DFT results

| compound | symmetry | method | magnetic moment per atom [Bohr magnetons per atom] |
|---|---|---|---|
| Ca3Al2O6 | I4/mmm | r2SCAN | 0.00 |